* polar orthorhombic (Pca21) Hf0.5Zr0.5O2, (101) film at -1% biaxial strain, one quasi-random Hf16Zr16O64 cell: r2SCAN+rVV10 average polar distortion amplitude per anion, measured from the fluorite positions 0.295 Å
* rutile germanium dioxide (P4₂/mnm, #136), zinc atom occupying a germanium lattice site (Zn_Ge), charge -1, spin 1/2, about D2h symmetry: r2SCAN on HSE06 geometries integrated spin density summed over all Ge sites -0.02 electrons, integrated spin density summed over all O sites 0.83 electrons, integrated spin density summed over all Zn sites 0.19 electrons
* SiH₃Cl(ads) → SiH₂Cl(ads) + H(ads) on WSi₂(112) (tetragonal, Si termination, Cl precoverage 8.0 nm⁻²), 1.24 nm² cell: harmonic transition-state theory on r2SCAN+rVV10//rev-vdW-DF2 (remark: the same calculation in rev-vdW-DF2 missed its lab check on clean surfaces' barriers; the layer has a lower arrangement that the search missed; the surface itself rearranges; the layer rearranges into a higher form than its reference, and a lower one may exist; may include a further rebuilding of the surface) log10 γ (reaction probability per gas-phase collision with the surface, no blocking by the layer, 300 °C) -14.0
* clean NiSi(010) surface (indexed in Pnma with b as the shortest axis), surface Ni atom (bonded to 4 Si, and to C and Pt of the adsorbate; 0.3 Å above the adsorbate-free surface's top heavy atom) beside reacted Pt(MeCp)Me3 (split into C2H6Pt (on Ni and Si), C6H7 (on Ni and Si) and CH3 (on Si)), coverage 0.89 per nm²: r2SCAN ΔSCF on r2SCAN+rVV10 geometries (remark: its lab check passed, but had no case like this; the thin slab distorts; the surface is metastable, as it has a lower form; its calibration, in a metal, may not carry over; other products may be lower) Ni 2p3/2 core-level binding energy relative to EF (calibrated against one experimental peak) 852.87 eV
* clean (001) face of HfO₂ in the monoclinic phase, surface Hf atom (bonded to 5 O and H, and to C of the adsorbate; 0.8 Å below the adsorbate-free surface's top heavy atom) beside intact adsorbed GaMe3, coverage 0.95 per nm²: HSE06 ΔSCF on r2SCAN+rVV10 geometries (remark: its lab check passed, but had no case like this; the surface is metastable, as it has a lower form; its calibration, in a metal, may not carry over; less sure for a transition metal in a compound) Hf 4f7/2 binding energy (referenced to the vacuum level of the adsorbate-free surface, calibrated to one measured line) 22.15 eV
* In-Ga-O in the amorphous phase (In:Ga at. ratio 1:5), O atom (bonded to 1 In and 2 Ga; 2.89 Å from the defect) at an O vacancy holding one H (charge -1; as H on metal; the missing O was bonded to 3 Ga; nearest metals Ga at 1.6 Å, Ga at 1.8 Å, Ga at 2.5 Å, Ga at 3.4 Å and Ga at 3.6 Å): HSE06 on r2SCAN geometries (remark: such values missed their lab check; a learned potential made the glass; metals trap two of the electrons, and in HSE06 such forms are almost never as stable as charge +1) C_Q(¹⁷O) 5.65 MHz
* θ-Al2O3 (C2/m), Hf on Al's site next to N on O's site, in its lowest form at each charge: HSE06 (remark: not checked against measurements) acceptor ionization energy (0/−1) 6.17 eV, ∂(ε(0/-1) − E_VBM)/∂P 9 meV/GPa, pressure coefficient of the depth of the (0/-1) charge transition level below the conduction band edge 37 meV/GPa
* amorphous In-Ga-Zn oxide (In:Ga:Zn = 3:2:1), Ga atom (bonded to 5 O; 3.46 Å from the defect) at interstitial H (charge +1; as a hydroxyl; nearest metals In at 2.6 Å, In at 2.7 Å, In at 2.7 Å, Ga at 2.8 Å and In at 3.0 Å): r²SCAN (remark: such values missed their lab check; a learned potential made the glass) ⁷¹Ga quadrupole coupling constant (C_Q) 19.0 MHz, quadrupolar asymmetry parameter ηQ 0.74
* diamond (C), substitutional Er atom, defect charge of +1: r²SCAN (remark: rough, as its electronic state depends on the k-points; its structure depends on the supercell's size) separation between the erbium atom and each of its 2 nearest carbon atoms 1.92 Å, spring constant along the Er–C axis for each of the 2 nearest C atoms 33.6 eV/Å², distance from Er to each of its 3rd to 4th closest C neighbors 2.05 Å, Er–C stretching force constant for the 3rd to 4th nearest C atoms 23.9 eV/Å²
* monoclinic zirconia, molybdenum interstitial (Moᵢ), with the pure elements as reservoirs: HSE06 (remark: a lower state may be missing; a hybrid suits this metal reservoir poorly; not checked against measurements) defect formation energy at the valence band maximum (q = -1) 10.26 eV, defect formation energy at the valence band maximum (q = -2) 15.34 eV
* adsorbate-free In₂O₃(111) in the bixbyite structure, Cl atom (bonded to 2 In of the surface) of reacted ZrCl4 (split into Cl3Zr (on In and O) and Cl (on In)), coverage 0.56 per nm²: r2SCAN ΔSCF on r2SCAN+rVV10 geometries (remark: its lab check passed, but had no case like this; other products may be lower) Cl 2p3/2 binding energy (referenced to the vacuum level of the adsorbate-free surface, calibrated to one measured line) 203.33 eV
* Hf(NH₂)Cl₂* → Hf(HCl)(NH)Cl* on Hf/N-terminated HfN(100): r2SCAN+rVV10//rev-vdW-DF2 (remark: the same calculation in rev-vdW-DF2 missed its lab check; the path's real top is probably higher; only an estimate, as no saddle converged) Ea from the adsorbed reactant 2.41 eV